Computed values

Q: What does GFN1-xTB (tight binding) give for 3C-SiC (space group F4̄3m, cubic) (ε_biax = +3% in the (111) plane)?
A: The energy relative to the unstrained structure is 29.43 meV/atom and the mean biaxial stress (tension positive) is 13.26 GPa.

Q: What does PBEsol give for HfIrCu (space group Cmcm) (+0.8% biaxial strain in the (010) plane)?
A: The lowest ω_opt(Γ) (< 0 if imaginary) is 84.20 cm^-1.

Task: estimate the mBEEF result for Ba3Sr (space group Pmm2).
Answer: mean density of states in a window of roughly ±0.2 eV centred on EF 1.517 states/eV per atom and average Fermi velocity 1.977 10⁵ m/s

Task: estimate the rVV10 result for NiO2 (space group P63mc) (-0.75% biaxial strain in the (0001) plane) (remark: doubtful: it relaxed to a cell whose proportions differ from the given one's by over 8%).
Answer: calculated band gap 0.78 eV

Task: estimate the N12 result for Na₂MgSiSe₄ (space group I4̄2m, tetragonal).
Answer: lowest ω_opt(Γ) (< 0 if imaginary) 82.82 cm^-1, ⟨ε∞⟩ 5.487, long-wavelength refractive index n∞ averaged over polarisation directions 2.342 and extraordinary minus ordinary refractive index 0.141

Task: estimate the PBEsol result for Sn₅GeSi₃C₃ (space group Cm, monoclinic) (ε_biax = +2% in the (010) plane).
Answer: mean density of states in a window of roughly ±0.4 eV centred on EF 0.153 states/eV per atom, energy relative to the unstrained structure 9.028 meV/atom and mean biaxial stress (tension positive) 3.419 GPa

Task: estimate the SG4 result for Mo₃Rh (space group Immm, orthorhombic).
Answer: mean density of states in a window of roughly ±0.2 eV centred on EF 0.986 states/eV per atom and average Fermi velocity 3.668 10⁵ m/s

Q: What does r²SCAN+D3(BJ) give for ZnGa2Se4 (space group P-42m)?
A: The E_f is -0.75 eV per atom.

Q: What does HSE06 give for InGa₂As₃ (space group P6₃mc, hexagonal) (cell parameters taken from InGa₂P₃)?
A: The calculated band gap is 1.25 eV.

Task: estimate the PBEsol result for ZnInAlS₄ (space group I4̄, tetragonal).
Answer: elastic stiffness constant C13 34.44 GPa, elastic stiffness constant C33 59.92 GPa, elastic stiffness constant C44 35.16 GPa, isotropic Poisson ratio (VRH) 0.263, polycrystalline longitudinal sound velocity 4.507 km/s and aggregate shear-wave velocity VS 2.557 km/s

Task: estimate the HISS result for ZrRuNiSi₂ (space group I4̄m2, tetragonal).
Answer: mean density of states in a window of roughly ±0.2 eV centred on EF 0.313 states/eV per atom

Q: What does r2SCAN give for ZrTiGe (space group I4/mmm, tetragonal)?
A: The lowest ω_opt(Γ) (< 0 if imaginary) is 117.8 cm^-1.